| compound | case | functional | remark | mean ICOHP of the intact back bonds to Cu before the modification (surface Cu bonded to 2 I of the added atoms) [eV] | mean ICOHP of the intact back bonds to Cu after the modification (surface Cu bonded to 2 I of the added atoms) [eV] |
|---|---|---|---|---|---|
| I adsorbed on clean Cu(110), coverage 5.6 nm⁻² | 0.72 nm² cell | r²SCAN+rVV10 | from a provisional projection | -0.93 | -0.85 |